formula & symmetry & system & method & remark & ⁶⁹Ga principal hyperfine coupling constant (smallest in magnitude) [MHz] & gallium-69 hyperfine parameter along the principal axis of second-strongest coupling [MHz] & gallium-69 hyperfine parameter along the principal axis of strongest coupling [MHz] \\
\hline
β-Ga2O3 & - & interstitial C atom (C(i)), charge +3, spin 1/2, about Cs symmetry, nucleus: Ga with 6 O at 1.91 to 2.11 Å, 4.84 Å from the atom with the most spin, mean of 2 alike & HSE06 hybrid DFT & this charge is never the stable one; the isotropic part lacks core polarization & 14.9 & 14.9 & 17.1 \\
alpha-GaN & - & Co-on-Ga substitution (Co(Ga)), charge -1, spin 3/2, about C3v symmetry, nucleus: Ga with 4 N at 1.92 to 1.96 Å, 3.16 Å from the atom with the most spin, mean of 3 alike & HSE06 hybrid DFT & the isotropic part lacks core polarization & 0.97 & 1.86 & 2.85 \\
zinc-blende GaP & F-43m & vacancy of P, charge +2, spin 1/2, about C3v symmetry, nucleus: Ga with 4 P at 2.35 to 2.39 Å, 3.66 Å from the atom with the most spin, mean of 3 alike & HSE06 hybrid DFT & this charge is never the stable one; the isotropic part lacks core polarization & 12.2 & 12.6 & 16.7 \\
ZnGaInO4 & P2/m & H–O defect pair (H(i)–O(i)), Ga and Zn ordered in rows, charge 0, spin 1/2, about C1 symmetry, nucleus: Ga with 5 O at 1.84 to 2.17 Å, 3.58 Å from the atom with the most spin & HSE06 hybrid DFT & this charge is never the stable one; the isotropic part lacks core polarization & -15.1 & -21.0 & -22.0 \\
cubic GaAs & - & O-on-As substitution (O(As)), charge 0, spin 1/2, about C3v symmetry, nucleus: Ga with 4 As at 2.45 to 2.46 Å, 4.05 Å from the atom with the most spin, mean of 3 alike & HSE06 hybrid DFT & this charge is never the stable one; the isotropic part lacks core polarization & 118 & 120 & 136 \\
beta-Si3N4 & - & Ga-on-Si substitution (Ga(Si)), charge 0, spin 1/2, about Cs symmetry, nucleus: Ga with 4 N at 1.85 to 1.95 Å, part of the defect, 1.95 Å from the atom with the most spin & HSE06 hybrid DFT & the isotropic part lacks core polarization & -55.1 & -57.4 & -61.8 \\